DFT results

Q: What does r²SCAN+rVV10 give for a gain peak (mostly the rock of CH3 bonded to N) in the infrared difference spectrum (after less before, reacting groups only, field normal to the surface, 20 cm-1 line width) of the step Hf-O-H* + Hf(NMe2)4 → Hf-O-Hf(NMe2)3* + HNMe2 (earlier: HfCl4 binds at O-H and loses Cl as HCl, then H2O replaces the grafted group's Cl with OH, releasing HCl (three times)) on α-cristobalite SiO2(101) with a single-silanol density of 4.9 nm⁻² (1.6 nm² supercell) (remark: such values missed their lab check in r2SCAN+rVV10; the product may have lower forms)?
A: The harmonic vibrational wavenumber ν̃ is 1281 cm^-1.